Computed values

1. MnAlTi5TaO16 (Cmm2): r2SCAN+U maximum atomic magnetic moment μ_max 2.60 μB, energy gain of the FM state over the most stable alternative spin configuration -4 meV per magnetic atom